First-principles data

compound; space group; system; method; remark; result
tetragonal B2Te5; I4/m; -; PET-MAD-S 1.6 (machine-learned potential); -; lowest optical-branch frequency at the BZ center (negative for an imaginary mode) 85.02 cm⁻¹
monoclinic InNa7O4; P2/m; -; MACE-MPA-0 (machine-learned potential); doubtful: it relaxed to a cell whose proportions differ from the given one's by over 8%; enthalpy of formation -0.98 eV/atom
rhombohedral Al3Ga3O12W; R3; -; PET-MAD-S 1.6+D3(BJ) (machine-learned potential); -; "modulus of rigidity (Hill average) 103.7 GPa; VRH Young's modulus 270.0 GPa; c11 365.4 GPa; c12 145.6 GPa; c13 173.5 GPa; c33 332.5 GPa"
tetragonal IP2S4Sc; P4/mmm; at 6 GPa; DFT (r2SCAN); -; V/N 22.3 Å³ per atom